1. WTaS4 [R3m, no. 160], point defect P_S (site 4 of 4), 1-in-16 replacement: HSE06+D3(BJ) density of states within about 0.4 eV of the Fermi energy 0.265 states/eV per atom
2. Cu2Te [C2/m], neutral Te vacancy, 24-atom cell: rVV10 density of states within about 0.4 eV of the Fermi energy 0.327 states/eV per atom
3. Ti2AlC MAX phase [P63/mmc], Ca substituting for Ti, 1 in 16: r²SCAN density of states within about 0.4 eV of the Fermi energy 0.435 states/eV per atom
4. Rh2MnTi3 [P4/mmm, no. 123]: r2SCAN+rVV10 density of states within about 0.4 eV of the Fermi energy 0.693 states/eV per atom